Calculated properties

Zn4KP3 (space group R-3m, No. 166); HSE06 + spin-orbit coupling; intrinsic a-axis thermopower at 600 K -363 uV/K; intrinsic a-axis thermopower at 900 K -272 uV/K; Seebeck tensor component S_cc at 600 K without doping -355 uV/K; Seebeck tensor component S_cc at 900 K without doping -354 uV/K